Computed values

| crystal | symmetry | system | theory | distance from the Nb atom to its nearest neighbour, Te (charge +1) [Å] | displacement of the Nb atom from the lattice site (charge +1) [Å] | distance from the Nb atom to its nearest neighbour, Te (charge 0) [Å] | displacement of the Nb atom from the lattice site (charge 0) [Å] |
|---|---|---|---|---|---|---|---|
| α-GeTe | R3m | Nb atom occupying a Ge lattice site (Nb$_\text{Ge}$) | DD-RSH-CAM | 2.86 | 0.29 | 2.86 | 0.20 |